{"formula": "LaSc2Co9", "sg": "R-3m", "xc": "r2SCAN", "electric field gradient V_zz at La [×10²¹ V/m²]": 6.16, "quadrupole asymmetry parameter for lanthanum": 0.00, "size of the La NMR quadrupolar coupling C_Q [MHz]": 30.7, "frequency of the uppermost La NQR line [MHz]": 6.58, "electric field gradient V_zz at Sc [×10²¹ V/m²]": 0.59, "quadrupole asymmetry parameter for scandium": 0.00}
{"formula": "BaCa2(CO3)2F2", "sg": "Cmcm", "xc": "r2SCAN", "electric field gradient V_zz at Ba [×10²¹ V/m²]": 5.98, "quadrupole asymmetry parameter for barium": 0.30, "size of the Ba NMR quadrupolar coupling C_Q [MHz]": 34.1, "frequency of the uppermost Ba NQR line [MHz]": 17.3, "electric field gradient V_zz at Ca [×10²¹ V/m²]": -1.66, "quadrupole asymmetry parameter for calcium": 0.53}
{"formula": "Al₃Cu₂NiYZr₂", "sg": "Amm2, No. 38", "xc": "r2SCAN", "electric field gradient V_zz at Ni [×10²¹ V/m²]": -2.56, "quadrupole asymmetry parameter for nickel": 0.57, "size of the Ni NMR quadrupolar coupling C_Q [MHz]": 10.0, "frequency of the uppermost Ni NQR line [MHz]": 5.28, "electric field gradient V_zz at Cu [×10²¹ V/m²]": -2.10, "quadrupole asymmetry parameter for copper": 0.64}
{"formula": "Tl₂Mg(SeO₄)₂·6H₂O", "sg": "P2₁/c, No. 14", "xc": "r2SCAN", "electric field gradient V_zz at Se [×10²¹ V/m²]": -1.70, "quadrupole asymmetry parameter for selenium": 0.50}
{"formula": "NiNpSn", "sg": "Pnma, No. 62", "xc": "r2SCAN", "electric field gradient V_zz at Ni [×10²¹ V/m²]": 1.59, "quadrupole asymmetry parameter for nickel": 0.92, "size of the Ni NMR quadrupolar coupling C_Q [MHz]": 6.22, "frequency of the uppermost Ni NQR line [MHz]": 3.53, "electric field gradient V_zz at Sn [×10²¹ V/m²]": -3.79, "quadrupole asymmetry parameter for tin": 0.61}
{"formula": "AuPdZr", "sg": "I4mm, No. 107", "xc": "r2SCAN", "electric field gradient V_zz at Zr [×10²¹ V/m²]": -0.53, "quadrupole asymmetry parameter for zirconium": 0.00, "size of the Zr NMR quadrupolar coupling C_Q [MHz]": 2.26, "frequency of the uppermost Zr NQR line [MHz]": 0.678, "electric field gradient V_zz at Pd [×10²¹ V/m²]": -5.09, "quadrupole asymmetry parameter for palladium": 0.00}
{"formula": "LaYMg", "sg": "Cmcm", "xc": "r2SCAN", "electric field gradient V_zz at La [×10²¹ V/m²]": -7.88, "quadrupole asymmetry parameter for lanthanum": 0.54, "size of the La NMR quadrupolar coupling C_Q [MHz]": 39.3, "frequency of the uppermost La NQR line [MHz]": 8.16, "electric field gradient V_zz at Y [×10²¹ V/m²]": -2.63, "quadrupole asymmetry parameter for yttrium": 0.84}
{"formula": "Ca3Mn2V3O12", "sg": "Ia-3d", "xc": "r²SCAN+U", "electric field gradient V_zz at O [×10²¹ V/m²]": 2.76, "quadrupole asymmetry parameter for oxygen": 0.37, "size of the O NMR quadrupolar coupling C_Q [MHz]": 1.71, "frequency of the uppermost O NQR line [MHz]": 0.499}
{"formula": "LaH(CN2)", "sg": "P21/m", "xc": "r2SCAN", "electric field gradient V_zz at La [×10²¹ V/m²]": 8.58, "quadrupole asymmetry parameter for lanthanum": 0.16, "size of the La NMR quadrupolar coupling C_Q [MHz]": 42.7, "frequency of the uppermost La NQR line [MHz]": 9.13, "electric field gradient V_zz at C [×10²¹ V/m²]": -4.15, "quadrupole asymmetry parameter for carbon": 0.01}
{"formula": "Mg₅Pd₂Sn₄", "sg": "Pbam, No. 55", "xc": "r2SCAN", "electric field gradient V_zz at Pd [×10²¹ V/m²]": -3.37, "quadrupole asymmetry parameter for palladium": 0.21, "size of the Pd NMR quadrupolar coupling C_Q [MHz]": 53.8, "frequency of the uppermost Pd NQR line [MHz]": 16.0}
{"formula": "NiCuZn2", "sg": "P4/mmm", "xc": "r2SCAN", "electric field gradient V_zz at Ni [×10²¹ V/m²]": 0.61, "quadrupole asymmetry parameter for nickel": 0.00, "size of the Ni NMR quadrupolar coupling C_Q [MHz]": 2.38, "frequency of the uppermost Ni NQR line [MHz]": 1.19, "electric field gradient V_zz at Cu [×10²¹ V/m²]": 3.33, "quadrupole asymmetry parameter for copper": 0.00}
{"formula": "Rh2Ga3", "sg": "I4/mmm", "xc": "r2SCAN", "electric field gradient V_zz at Rh [×10²¹ V/m²]": -4.97, "quadrupole asymmetry parameter for rhodium": 0.00}
{"formula": "LaNiGaN", "sg": "P4/nmm", "xc": "r2SCAN", "electric field gradient V_zz at N [×10²¹ V/m²]": 1.50, "quadrupole asymmetry parameter for nitrogen": 0.00, "size of the N NMR quadrupolar coupling C_Q [MHz]": 0.740, "frequency of the uppermost N NQR line [MHz]": 0.555}
{"formula": "BaH₂NiSb", "sg": "P6₃/mmc, No. 194", "xc": "r2SCAN", "electric field gradient V_zz at H [×10²¹ V/m²]": 0.94, "quadrupole asymmetry parameter for hydrogen": 0.00, "size of the H NMR quadrupolar coupling C_Q [MHz]": 0.065, "frequency of the uppermost H NQR line [MHz]": 0.049}
{"formula": "CuZn(SO4)2", "sg": "P21/c", "xc": "r²SCAN+U", "electric field gradient V_zz at Cu [×10²¹ V/m²]": -17.4, "quadrupole asymmetry parameter for copper": 0.06, "size of the Cu NMR quadrupolar coupling C_Q [MHz]": 92.5, "frequency of the uppermost Cu NQR line [MHz]": 46.3, "electric field gradient V_zz at Zn [×10²¹ V/m²]": -3.65, "quadrupole asymmetry parameter for zinc": 0.57}
{"formula": "Ga₅Ir₆Sc", "sg": "Immm, No. 71", "xc": "r2SCAN", "electric field gradient V_zz at Sc [×10²¹ V/m²]": -0.27, "quadrupole asymmetry parameter for scandium": 0.54, "size of the Sc NMR quadrupolar coupling C_Q [MHz]": 1.41, "frequency of the uppermost Sc NQR line [MHz]": 0.293}
{"formula": "BiInO₆Ru", "sg": "P-31c, No. 163", "xc": "r2SCAN", "electric field gradient V_zz at Bi [×10²¹ V/m²]": -2.50, "quadrupole asymmetry parameter for bismuth": 0.00, "size of the Bi NMR quadrupolar coupling C_Q [MHz]": 25.5, "frequency of the uppermost Bi NQR line [MHz]": 4.26, "electric field gradient V_zz at In [×10²¹ V/m²]": 5.82, "quadrupole asymmetry parameter for indium": 0.00}
{"formula": "F₅GaIn₂", "sg": "I4mm, No. 107", "xc": "r²SCAN+rVV10", "electric field gradient V_zz at In [×10²¹ V/m²]": -3.34, "quadrupole asymmetry parameter for indium": 0.32, "size of the In NMR quadrupolar coupling C_Q [MHz]": 62.3, "frequency of the uppermost In NQR line [MHz]": 10.3, "electric field gradient V_zz at Ga [×10²¹ V/m²]": 1.50, "quadrupole asymmetry parameter for gallium": 0.00}
{"formula": "CuIr₂Zn₃", "sg": "Cmmm, No. 65", "xc": "r2SCAN", "electric field gradient V_zz at Cu [×10²¹ V/m²]": 4.29, "quadrupole asymmetry parameter for copper": 0.15, "size of the Cu NMR quadrupolar coupling C_Q [MHz]": 22.8, "frequency of the uppermost Cu NQR line [MHz]": 11.5}
{"formula": "Ba₈F₂OP₄", "sg": "I4/mmm, No. 139", "xc": "r²SCAN+rVV10", "electric field gradient V_zz at O [×10²¹ V/m²]": 6.24, "quadrupole asymmetry parameter for oxygen": 0.00, "size of the O NMR quadrupolar coupling C_Q [MHz]": 3.86, "frequency of the uppermost O NQR line [MHz]": 1.16, "electric field gradient V_zz at F [×10²¹ V/m²]": -2.30, "quadrupole asymmetry parameter for fluorine": 0.00}
{"formula": "Ag₄Au₈Ba", "sg": "I4/mmm, No. 139", "xc": "r2SCAN", "electric field gradient V_zz at Ba [×10²¹ V/m²]": -0.78, "quadrupole asymmetry parameter for barium": 0.00, "size of the Ba NMR quadrupolar coupling C_Q [MHz]": 4.44, "frequency of the uppermost Ba NQR line [MHz]": 2.22, "electric field gradient V_zz at Ag [×10²¹ V/m²]": 8.27, "quadrupole asymmetry parameter for silver": 0.53}
{"formula": "scheelite-type IO₄Rb", "xc": "r2SCAN", "electric field gradient V_zz at Rb [×10²¹ V/m²]": -0.35, "quadrupole asymmetry parameter for rubidium": 0.00, "size of the Rb NMR quadrupolar coupling C_Q [MHz]": 1.12, "frequency of the uppermost Rb NQR line [MHz]": 0.560, "electric field gradient V_zz at I [×10²¹ V/m²]": 0.49, "quadrupole asymmetry parameter for iodine": 0.00}
{"formula": "Tb4Bi3", "sg": "I-43d", "xc": "r²SCAN+rVV10", "electric field gradient V_zz at Bi [×10²¹ V/m²]": 16.5, "quadrupole asymmetry parameter for bismuth": 0.00, "size of the Bi NMR quadrupolar coupling C_Q [MHz]": 168, "frequency of the uppermost Bi NQR line [MHz]": 28.0}
{"formula": "C₅H₇ClN₂NiO₄", "sg": "Pna2₁, No. 33", "xc": "r²SCAN+rVV10", "electric field gradient V_zz at Ni [×10²¹ V/m²]": 6.78, "quadrupole asymmetry parameter for nickel": 0.68, "size of the Ni NMR quadrupolar coupling C_Q [MHz]": 26.6, "frequency of the uppermost Ni NQR line [MHz]": 14.3, "electric field gradient V_zz at Cl [×10²¹ V/m²]": 6.76, "quadrupole asymmetry parameter for chlorine": 0.21}